DFT results

BMn2W (space group Cmcm, #63)
functional: r2SCAN with spin–orbit coupling
orbital moment of W for c-axis magnetisation: -0.021 μB
orbital moment of Mn for c-axis magnetisation: 0.024 μB
orbital moment of B for c-axis magnetisation: -0.002 μB
local orbital moment on W for spin quantisation along the a axis: -0.014 μB
local orbital moment on Mn for spin quantisation along the a axis: 0.030 μB
local orbital moment on B for spin quantisation along the a axis: -0.005 μB

Ni4PtTi (space group P6/mmm, #191)
functional: r2SCAN with spin–orbit coupling
orbital moment of Ni for c-axis magnetisation: 0.032 μB
local orbital moment on Ni for spin quantisation along the a axis: 0.033 μB

Ga2MgMn2 (space group P4/mbm, #127)
functional: r2SCAN with spin–orbit coupling
orbital moment of Mn for c-axis magnetisation: 0.015 μB
local orbital moment on Mn for spin quantisation along the a axis: 0.017 μB

AgMnOS (space group P4/nmm)
functional: r2SCAN with spin–orbit coupling
orbital moment of Mn for c-axis magnetisation: -0.013 μB
orbital moment of O for c-axis magnetisation: 0.003 μB
local orbital moment on Mn for spin quantisation along the a axis: -0.004 μB
local orbital moment on O for spin quantisation along the a axis: 0.002 μB

IrMnS3 (space group R-3, #148)
functional: r2SCAN with spin–orbit coupling
orbital moment of Mn for c-axis magnetisation: 0.016 μB
local orbital moment on Mn for spin quantisation along the a axis: 0.014 μB

MoNi4Pt3 (space group Immm, #71)
functional: r2SCAN with spin–orbit coupling
local orbital moment on Mo for spin quantisation along the a axis: 0.018 μB
orbital magnetic moment of molybdenum with spins along the b axis: 0.041 μB

FeRh2Ru (space group P4/mmm, #123)
functional: r2SCAN with spin–orbit coupling
local orbital moment on Fe for spin quantisation along the a axis: 0.066 μB

CoPt2Zn (space group I4/mmm, #139)
functional: r2SCAN with spin–orbit coupling
orbital moment of Pt for c-axis magnetisation: 0.031 μB
local orbital moment on Co for spin quantisation along the a axis: 0.072 μB
local orbital moment on Pt for spin quantisation along the a axis: 0.036 μB

Al2CoMn (space group P4/mmm, #123)
functional: r2SCAN with spin–orbit coupling
orbital moment of Mn for c-axis magnetisation: 0.021 μB
local orbital moment on Mn for spin quantisation along the a axis: 0.014 μB

CCr2LaSi2 (space group P4/mmm, #123)
functional: r2SCAN with spin–orbit coupling
orbital moment of Cr for c-axis magnetisation: 0.025 μB
local orbital moment on Cr for spin quantisation along the a axis: -0.002 μB

FeO6OsSr2 (space group Fm-3m, #225)
functional: r2SCAN with spin–orbit coupling
orbital moment of Os for c-axis magnetisation: -0.099 μB
orbital moment of O for c-axis magnetisation: -0.011 μB
local orbital moment on Fe for spin quantisation along the a axis: 0.028 μB
local orbital moment on Os for spin quantisation along the a axis: -0.081 μB
local orbital moment on O for spin quantisation along the a axis: 0.017 μB

Co2CuFeN (space group P4/mmm, #123)
functional: r2SCAN with spin–orbit coupling
orbital moment of Fe for c-axis magnetisation: 0.072 μB
orbital moment of Co for c-axis magnetisation: 0.036 μB
local orbital moment on Fe for spin quantisation along the a axis: 0.051 μB

SbSe4V (space group C2/m, #12)
functional: r2SCAN with spin–orbit coupling
V orbital moment for magnetization along [1 −0.38 −0.86]: -0.030 μB
V orbital moment for magnetization along [0.03 1 −0.01]: -0.032 μB

Co3Ti2Zn (space group P4/mmm, #123)
functional: r2SCAN with spin–orbit coupling
local orbital moment on Ti for spin quantisation along the a axis: -0.013 μB

CoMnNbPt (space group Pmmm, #47)
functional: r2SCAN with spin–orbit coupling
orbital moment of Mn for c-axis magnetisation: 0.004 μB
orbital moment of Co for c-axis magnetisation: 0.043 μB
orbital moment of Pt for c-axis magnetisation: 0.001 μB
orbital magnetic moment of manganese with spins along the b axis: 0.021 μB

CuFeRh (space group P4/nmm, #129)
functional: r2SCAN with spin–orbit coupling
orbital moment of Fe for c-axis magnetisation: 0.053 μB
orbital moment of Rh for c-axis magnetisation: 0.053 μB
orbital moment of Cu for c-axis magnetisation: 0.002 μB
local orbital moment on Fe for spin quantisation along the a axis: 0.056 μB
local orbital moment on Rh for spin quantisation along the a axis: 0.066 μB
local orbital moment on Cu for spin quantisation along the a axis: 0.002 μB

Cr2N (space group P21/c)
functional: r2SCAN with spin–orbit coupling
Cr orbital moment for magnetization along [−0.57 0 1]: -0.012 μB
orbital magnetic moment of chromium with spins along the b axis: -0.010 μB

Fe3SiTi2 (space group P63/mmc, #194)
functional: r2SCAN with spin–orbit coupling
orbital moment of Ti for c-axis magnetisation: -0.014 μB
orbital moment of Fe for c-axis magnetisation: 0.042 μB
orbital moment of Si for c-axis magnetisation: 0.000 μB
local orbital moment on Ti for spin quantisation along the a axis: -0.022 μB
local orbital moment on Fe for spin quantisation along the a axis: 0.044 μB
local orbital moment on Si for spin quantisation along the a axis: -0.002 μB

Sc2ZrNi9 (space group P63/mmc)
functional: r2SCAN with spin–orbit coupling
orbital moment of Sc for c-axis magnetisation: -0.002 μB
orbital moment of Zr for c-axis magnetisation: -0.003 μB
local orbital moment on Sc for spin quantisation along the a axis: -0.002 μB
local orbital moment on Zr for spin quantisation along the a axis: -0.003 μB

CCo2MnZn (space group P4/mmm, #123)
functional: r2SCAN with spin–orbit coupling
local orbital moment on Zn for spin quantisation along the a axis: -0.002 μB
local orbital moment on C for spin quantisation along the a axis: 0.001 μB

Ni3Rh4Si (space group I4/mmm)
functional: r2SCAN with spin–orbit coupling
orbital moment of Rh for c-axis magnetisation: 0.008 μB
local orbital moment on Rh for spin quantisation along the a axis: 0.016 μB

As3MnS6Tl (space group P31c, #159)
functional: r2SCAN with spin–orbit coupling
orbital moment of Mn for c-axis magnetisation: 0.004 μB
local orbital moment on Mn for spin quantisation along the a axis: 0.005 μB

Ni10ScSr (space group Pmmm, #47)
functional: r2SCAN with spin–orbit coupling
local orbital moment on Sr for spin quantisation along the a axis: -0.002 μB
local orbital moment on Sc for spin quantisation along the a axis: -0.006 μB
orbital magnetic moment of strontium with spins along the b axis: -0.001 μB

MnPd9Ti2 (space group P4/mmm, #123)
functional: r2SCAN with spin–orbit coupling
orbital moment of Mn for c-axis magnetisation: 0.013 μB
local orbital moment on Mn for spin quantisation along the a axis: 0.013 μB

Cr4Mn (space group I4/m, #87)
functional: r2SCAN with spin–orbit coupling
orbital moment of Cr for c-axis magnetisation: -0.012 μB
orbital moment of Mn for c-axis magnetisation: 0.007 μB
local orbital moment on Cr for spin quantisation along the a axis: -0.012 μB
local orbital moment on Mn for spin quantisation along the a axis: 0.007 μB

FeNbPd4 (space group Pmmm, #47)
functional: r2SCAN with spin–orbit coupling
orbital moment of Fe for c-axis magnetisation: 0.071 μB
orbital magnetic moment of iron with spins along the b axis: 0.065 μB

murdochite-type Mg6MnO8
functional: r2SCAN with spin–orbit coupling
Mn orbital moment for magnetization along [1 1 −1]: -0.012 μB
Mn orbital moment for magnetization along [1 −1 0]: -0.012 μB

NiCu (space group C2/m)
functional: r2SCAN with spin–orbit coupling
Ni orbital moment for magnetization along [301]: 0.037 μB

CrPd2 (space group Immm, #71)
functional: r2SCAN with spin–orbit coupling
Cr orbital moment for magnetization along [1 −0.70 0]: 0.029 μB
Pd orbital moment for magnetization along [1 −0.70 0]: 0.030 μB
Cr orbital moment for magnetization along [1 0.78 0]: 0.015 μB
Pd orbital moment for magnetization along [1 0.78 0]: -0.001 μB

Pd6SnV (space group P4/mmm, #123)
functional: r2SCAN with spin–orbit coupling
orbital moment of V for c-axis magnetisation: -0.005 μB
local orbital moment on V for spin quantisation along the a axis: 0.011 μB

AlMn2Pd5 (space group Pbam, #55)
functional: r2SCAN with spin–orbit coupling
orbital moment of Mn for c-axis magnetisation: 0.011 μB
local orbital moment on Mn for spin quantisation along the a axis: 0.012 μB

Co6FeRh (space group Amm2, #38)
functional: r2SCAN with spin–orbit coupling
local orbital moment on Fe for spin quantisation along the a axis: 0.059 μB
local orbital moment on Rh for spin quantisation along the a axis: 0.058 μB
orbital moment of Fe for c-axis magnetisation: 0.058 μB
orbital moment of Rh for c-axis magnetisation: 0.058 μB